Simulation summary

Crystal; Space group; Case; Theory; Gap between the layers (at 9.4% tensile strain) [Å]; Gap between the layers (at 10% tensile strain) [Å]; Gap between the layers (at 11.2% tensile strain) [Å]; Gap between the layers (at 12.5% tensile strain) [Å]; Gap between the layers (at 15% tensile strain) [Å]; Gap between the layers (at 17.5% tensile strain) [Å]
trigonal SnS₂ (tin sulfide); P-3m1; 1T polytype, uniaxial tension along [0001], all other stress components relaxed; r2SCAN+rVV10; 3.569; 3.606; 3.679; 3.754; 3.904; 4.054